dissociation of adsorbed CI into C* and I* on Ru(0001) by RPBE//rev-vdW-DF2 (remark: no saddle was found on the path) -> proposed-path barrier height above the adsorbed initial state 0.00 eV
elementary step Rh(cyclo[CCHCHCHCH])(CH₂CHCHCH₂)(ads) → Rh(CH₂CHCHCH₂)(ads) + cyclo[CCHCHCHCH](ads) on the Rh(211) surface by RPBE//rev-vdW-DF2 (remark: no saddle, and the path may rise further) -> proposed-path barrier height above the adsorbed initial state 0.48 eV
Al(CH₃)₃Cl* dissociation to Al(CH₃)₃* + Cl* at the (111) surface of molybdenum by rev-vdW-DF2 (remark: this method missed its lab check; no saddle, as the path falls straight to the products) -> proposed-path barrier height above the adsorbed initial state 0.10 eV
elementary step MoOBr₃* → MoOBr₂* + Br* on Si-terminated MoSi₂(10-11) (hexagonal phase) by r²SCAN+rVV10//rev-vdW-DF2 (remark: the same calculation in rev-vdW-DF2 missed its lab check; the surface itself rearranges; no saddle, as the path falls straight to the products; the top lies below the separated reactants or products) -> proposed-path barrier height above the adsorbed initial state -0.08 eV
surface step Ir(CH₃C(O)CC(CH₃)O)(C₂H₄)₂* → Ir(C₂H₄)₂* + CH₃C(O)CC(CH₃)O* on the Ir(111) surface by r²SCAN+rVV10//rev-vdW-DF2 (remark: the same calculation in rev-vdW-DF2 missed its lab check; no saddle, as the path falls straight to the products; the top lies below the separated reactants or products) -> proposed-path barrier height above the adsorbed initial state -0.05 eV